Simulation summary

Crystal & Space group & System & Theory & Remark & Result \\
\hline
Ca$_3$AsCl$_3$ & Pm$\bar{3}$m & hole transport & r2SCAN+SOC & - & highest power factor over relaxation time (300 K) 5.3 ×10¹⁰ W/(m K² s); highest power factor over relaxation time (600 K) 19 ×10¹⁰ W/(m K² s); highest power factor over relaxation time (900 K) 38 ×10¹⁰ W/(m K² s) \\
Ca$_4$O$_3$F$_2$ & C2/m & - & r2SCAN meta-GGA & - & rms displacement along one axis at 0 K (Ca) 0.046 Å; rms displacement along one axis at 0 K (O) 0.058 Å; rms displacement along one axis at 0 K (F) 0.061 Å \\
InAlN$_2$ & Pna2$_1$ & hole transport & HSE06+SOC & - & Seebeck coefficient at 900 K (doping 1e+18 per cm³) 821 μV/K; Seebeck coefficient at 900 K (doping 1e+19 per cm³) 623 μV/K; Seebeck coefficient at 900 K (doping 1e+20 per cm³) 425 μV/K; Seebeck coefficient at 900 K (doping 1e+21 per cm³) 234 μV/K \\
D022 NbGa$_3$ & - & - & HSE06+SOC & - & undoped carriers of each sign (300 K) 4.5e+20 per cm³; undoped carriers of each sign (600 K) 5e+20 per cm³; undoped carriers of each sign (900 K) 5.6e+20 per cm³ \\
Ca$_5$As$_4$P$_4$ & C2/m & temp. 300 K & r2SCAN meta-GGA & - & frequency below which heat is carried in 100 nm grains (50%) 87 cm-1; frequency below which heat is carried in 100 nm grains (90%) 160 cm-1 \\
SrNi(SeO$_4$)$_2$ & R$\bar{3}$ & - & r2SCAN+U and HSE06 & - & strongest infrared line 850 cm-1; strongest infrared line's intensity 1927 km/mol; total infrared intensity 4958 km/mol; highest polar longitudinal frequency 914 cm-1 \\
Ba$_2$RhNbO$_6$ & P6$_3$/mmc & temp. 300 K & r2SCAN meta-GGA & - & lattice thermal conductivity 4.6 W/(m K); isotopically pure lattice thermal conductivity 4.7 W/(m K); lattice thermal conductivity in 100 nm grains 3.2 W/(m K); lattice thermal diffusivity 1.9 mm²/s; isochoric heat capacity 2.42 MJ/(m³ K); heat capacity weighted anharmonic linewidth percent of frequency 1.5 \\
AgIn$_5$Se$_4$S$_4$ & P$\bar{4}$2m & - & r2SCAN+rVV10 & without LO-TO splitting & top optical phonon 323 cm⁻¹ \\
Zn$_2$SnSiAs$_4$ & I$\bar{4}$ & temp. 300 K & r2SCAN meta-GGA & - & frequency below which heat is carried (50%) 44 cm-1; frequency below which heat is carried (90%) 95 cm-1 \\
MoSeCl$_3$ & C2/c & - & r2SCAN+U+rVV10 & - & mean on site force constant (Mo) 267 N/m; mean on site force constant (Se) 160 N/m; mean on site force constant (Cl) 94 N/m \\
Mg$_2$Al$_3$CrS$_8$ & R$\bar{3}$m & - & r2SCAN meta-GGA & - & isochoric specific heat at 298 K 0.687 J/(g K) \\
Ba$_2$HoTaO$_6$ & Fm$\bar{3}$m & - & r2SCAN meta-GGA & has imaginary modes; without LO-TO splitting & top optical phonon 830 cm⁻¹ \\